DFT results

DFT-PBE predicts that hexagonal diamond Sn (space group P63/mmc) (-1% biaxial strain in the (11-20) plane) has a DOS within ~0.2 eV of EF of 0.053 states/eV per atom, a strain energy Es of 1.840 meV/atom and a mean biaxial stress (tension positive) of -0.773 GPa.

TPSS predicts that Hf2TiNiSi4 (space group Pm, #6) has a DOS within ~0.2 eV of EF of 0.551 states/eV per atom.